First-principles data

1. sodium lithium titanium oxide NaLiTiO<sub>3</sub> (No. 12): HSE calculated bandgap 4.73 eV
2. ErOF (P4/nmm): HSE (remark: 4f levels left out) calculated bandgap 4.53 eV
3. K6Mg5(CO3)8 (R-3): r2SCAN+rVV10 calculated bandgap 4.93 eV
4. BaCaAsF (No. 129), start: HSE06: GW (G0W0 from HSE06) calculated bandgap 2.97 eV
5. cesium selenide CsSe (No. 71): HSE calculated bandgap 2.28 eV
6. yttrium sesquitelluride (Y<sub>2</sub>Te<sub>3</sub>) (No. 11): GGA-PBE calculated bandgap 0.27 eV
7. As<sub>4</sub>OS<sub>3</sub>·H<sub>2</sub>O (No. 1): DD-RSH-CAM with spin-orbit coupling calculated bandgap 2.80 eV
8. ZnTaO<sub>3</sub>F (No. 7): HSE calculated bandgap 5.29 eV
9. Li4TiO4 (P4/nmm): HSE calculated bandgap 4.71 eV
10. Ra<sub>2</sub>SI<sub>2</sub> (No. 164): HSE calculated bandgap 3.90 eV
11. CaCo2RuB2 (Cmmm): r²SCAN calculated bandgap 0.00 eV
12. Rb2NaScF6 (Fm-3m): HSE calculated bandgap 9.19 eV
13. KZn4As3 (R3m): r2SCAN+rVV10 calculated bandgap 0.21 eV
14. La<sub>3</sub>SbSe<sub>3</sub> (No. 5): HSE calculated bandgap 0.85 eV
15. ZrPd3Si3 (Cmcm): GGA-PBE calculated bandgap 0.00 eV
16. silver mercury tin sulfide Ag<sub>2</sub>HgSnS<sub>4</sub> (No. 112): HSE calculated bandgap 1.03 eV; vs measured: Ag2HgSnS4 (wurtzite-stannite, Pmn21): band gap = 1.32 eV
17. rubidium sodium nickel oxide RbNa<sub>2</sub>NiO<sub>2</sub> (No. 139): r²SCAN calculated bandgap 0.71 eV
18. intermetallic ZrFeCo<sub>2</sub> (No. 225): r²SCAN calculated bandgap 0.00 eV
19. NaF (P63/mmc): HSE calculated bandgap 8.35 eV; vs measured: NaF (phase not stated): band gap = 11.5 eV (single crystal, direct)
20. RaBaPo<sub>2</sub> (No. 166): HSE calculated bandgap 2.23 eV
21. Ba<sub>2</sub>SnPoO<sub>6</sub> (No. 148): r2SCANh calculated bandgap 2.75 eV
22. potassium manganese vanadium fluoride K<sub>2</sub>MnVF<sub>6</sub> (No. 148): HSE calculated bandgap 3.32 eV
23. Cs2NaYCl6 (Fm-3m): HSE calculated bandgap 6.56 eV
24. Cu3PS4 (Pmn21): an optimally tuned hybrid with spin-orbit coupling calculated bandgap 2.52 eV